Q: What does r2SCAN give for a (11-1)-oriented surface of La3B2N5 (P2_1/c, No. 14)?
A: The γ_surf is 1.26 J/m^2.

Task: estimate the r2SCAN result for the (010) surface of Sr2Ga2O5 (Pbca).
Answer: γ_surf 1.24 J/m^2

Task: estimate the PBEsol result for a (0001)-oriented surface of In2Bi (P6_3/mmc, No. 194).
Answer: γ_surf 0.43 J/m^2

Task: estimate the r2SCAN+rVV10 result for a (310)-oriented surface of Tl2HgSnSe4 (I-42m, No. 121).
Answer: γ_surf 0.41 J/m^2

Task: estimate the r2SCAN result for the (001) surface of TlGa15Mo8O48 (Fmm2).
Answer: γ_surf 1.16 J/m^2

Q: What does PBEsol give for a (110)-oriented surface of Sc2OsRh (Fm-3m, No. 225)?
A: The γ_surf is 2.16 J/m^2.

Q: What does r2SCAN give for a (510)-oriented surface of Ag7Al3 (C2/m, No. 12)?
A: The γ_surf is 0.92 J/m^2.

Task: estimate the r2SCAN result for a (0001)-oriented surface of TiMnGe (P-62m, No. 189).
Answer: γ_surf 1.95 J/m^2

Task: estimate the r2SCAN+rVV10 result for a (101)-oriented surface of Co2NbGa (P4/mmm, No. 123).
Answer: γ_surf 2.60 J/m^2

Task: estimate the r2SCAN result for the (02-3) surface of Y8Sc7SbO24 (P-1).
Answer: γ_surf 1.15 J/m^2

Task: estimate the r2SCAN result for a (001)-oriented surface of ordered Hf1.5Ti0.5N (C2/m, No. 12).
Answer: γ_surf 2.29 J/m^2

Task: estimate the r2SCAN result for a (321)-oriented surface of V6IrSi (F4_132, No. 210).
Answer: γ_surf 3.11 J/m^2

Task: estimate the r2SCAN result for a (11-24)-oriented surface of PrAuPb (P6_3/mmc, No. 194) (remark: perhaps lowered by a distortion).
Answer: γ_surf 0.76 J/m^2

Task: estimate the r2SCAN+rVV10 result for a (22-1)-oriented surface of Tl3GdBr6 (C2, No. 5).
Answer: γ_surf 0.20 J/m^2

Task: estimate the r2SCAN result for a (0001)-oriented surface of CuGePSe (R3m, No. 160).
Answer: γ_surf 0.59 J/m^2

Task: estimate the r2SCAN result for a (10-12)-oriented surface of Ba2Ge5Si3O18 (P-6, No. 174) (remark: may be polar).
Answer: γ_surf 1.25 J/m^2